Computed values

[r2SCAN] InGaZnO4 (amorphous, low density, 4.75 g/cm³), In atom (neighbours O at 2.04, 2.11, 2.15, 2.20, 2.27 and 2.56 Å; nearest metal Ga at 2.98 Å; 4.57 Å from the defect) at an O vacancy (charge +1; the missing O was bonded to 3 In; nearest metals In at 2.0 Å, In at 2.2 Å, In at 2.3 Å, Ga at 3.3 Å and Ga at 3.7 Å) (remark: a learned potential made the glass; this form is never the stable one in HSE06): spin-up minus spin-down s-electron count in the atomic PAW sphere = 0.003 electrons, p-orbital spin population in the atom's PAW sphere = 0.000 electrons, d-projected spin population within the atomic PAW sphere = 0.000 electrons